We ran DFT (PBEsol) on Li-Si co-doped wurtzite GaN with 4.17% Li and 8.33% Si on the cation sites (stress-free, one quasi-random Ga42Si4Li2N48 cell) (remark: not checked against measurements) and found that its static permittivity perpendicular to c (at fixed strain) is 10.16 and its static permittivity along c (at fixed strain) is 11.20.

When wurtzite AlN carrying Ca on the cation sublattice at 8.33% site occupancy and O on the anion sublattice at 8.33% site occupancy (stress-free, one quasi-random Al44Ca4N44O4 cell) is calculated with r²SCAN+rVV10, the static permittivity perpendicular to c (at fixed strain) is 7.97 and the static permittivity along c (at fixed strain) is 9.75.

We ran r2SCAN meta-GGA on wurtzite AlN with Si on 6.25% of the cation sites and compensating vacancies on 2.08% of the cation sites ((0001) film at -3% biaxial strain, one quasi-random Al44Si3N48 cell) (remark: not checked against measurements) and found that its static permittivity perpendicular to c (at fixed strain) is 7.54 and its static permittivity along c (at fixed strain) is 8.85.

When wz-Al0.67Sc0.33N with a cation-site La concentration of 16.7% ((0001) film at +1% biaxial strain, one quasi-random Al24Sc16La8N48 cell) is calculated with DFT (PBEsol) (remark: not checked against measurements), the static permittivity perpendicular to c (at fixed strain) is 14.16 and the static permittivity along c (at fixed strain) is 18.40.

We ran r2SCAN meta-GGA on wurtzite AlN with Hf on 2.08% of the cation sites and C on 2.08% of the anion sites (stress-free, one quasi-random Al47HfCN47 cell) and found that its static permittivity perpendicular to c (at fixed strain) is 7.98 and its static permittivity along c (at fixed strain) is 10.21.

When wurtzite Al0.67Sc0.33N:C,O (2.08% C and 2.08% O on an anion-site basis) (stress-free, one quasi-random Al32Sc16CN46O cell) is calculated with DFT-LDA, the static permittivity perpendicular to c (at fixed strain) is 9.87 and the static permittivity along c (at fixed strain) is 14.40.

We ran r2SCAN meta-GGA on wz-GaN with a cation-site Dy concentration of 16.7% (stress-free, one quasi-random Ga40Dy8N48 cell) (remark: not checked against measurements) and found that its static permittivity perpendicular to c (at fixed strain) is 10.64 and its static permittivity along c (at fixed strain) is 12.46.

We ran r²SCAN+rVV10 on wurtzite Al0.75Sc0.25N in which Ca replaces 18.8% of the cations and 6.25% of the N sites are left vacant for charge compensation (stress-free, one quasi-random Al27Sc12Ca9N45 cell) and found that its static permittivity perpendicular to c (at fixed strain) is 11.09 and its static permittivity along c (at fixed strain) is 18.71.

We ran r2SCAN meta-GGA on Li-Y co-doped wurtzite ZnO with 16.7% Li and 16.7% Y on the cation sites (stress-free, one quasi-random Zn32Li8Y8O48 cell) (remark: not checked against measurements) and found that its static permittivity perpendicular to c (at fixed strain) is 10.05 and its static permittivity along c (at fixed strain) is 12.93.

We ran r2SCAN meta-GGA on wz-Al0.75Sc0.25N with a cation-site Y concentration of 16.7% ((0001) film at 0% biaxial strain, one quasi-random Al28Sc12Y8N48 cell) (remark: not checked against measurements) and found that its static permittivity perpendicular to c (at fixed strain) is 10.36 and its static permittivity along c (at fixed strain) is 14.39.

When wz-AlN with a cation-site B concentration of 8.33% ((0001) film at +2% biaxial strain, one quasi-random Al44B4N48 cell) is calculated with r2SCAN meta-GGA (remark: not checked against measurements), the static permittivity perpendicular to c (at fixed strain) is 8.75 and the static permittivity along c (at fixed strain) is 9.95.

When AlN (wurtzite), Hf content 12.5% of cation sites, compensating cation vacancies 4.17% of cation sites (stress-free, one quasi-random Al40Hf6N48 cell) is calculated with DFT-LDA, the static permittivity perpendicular to c (at fixed strain) is 8.87 and the static permittivity along c (at fixed strain) is 13.86.